- YTi₂Ir₂(100) (I4/mmm), 8.4 Å film: DFT-PBEsol surface energy 1.94 J/m2
- beta-MoGe₂(100) (I4/mmm), 6.6 Å film: r2SCAN+SOC surface energy 2.11 J/m2
- Sr4Mg3Ag (P4/mmm), (110) surface, 14.3 Å film: DFT-r2SCAN surface energy 0.53 J/m2
- CoNiCu₂(11-20) (R-3m), 4.9 Å film: DFT-PBEsol surface energy 2.38 J/m2
- SrMgAg (P4/nmm), (100) surface, 9.1 Å film: PET-OMat-S (machine-learned potential) surface energy 0.54 J/m2
- Li3CeBi2 (P-3m1), (10-10) surface, 12.1 Å film: MACE-MPA-0 (machine-learned potential) surface energy 0.72 J/m2
- Cd₂HgSeTe₂(010) (Cm), 4.5 Å film: PET-OMAD-S (machine-learned potential) surface energy 0.20 J/m2
- VW₃CN₃(11-20) (P3m1), 4.3 Å film: DFT-PBEsol surface energy 3.05 J/m2
- RbAlSbH(11-20) (R3m), 4.4 Å film: MACE-MPA-0 (machine-learned potential) surface energy 0.36 J/m2
- Ca4Pd2Au (R-3m), (10-11) surface, 12.7 Å film: DFT-r2SCAN surface energy 0.78 J/m2
- BaCo₂B₂(101) (I4/mmm), 13.7 Å film: DFT-r2SCAN surface energy 1.70 J/m2
- YScO3 (R-3), (10-11) surface, 18.2 Å film: MACE-MPA-0+D3(BJ) (machine-learned potential) surface energy 1.97 J/m2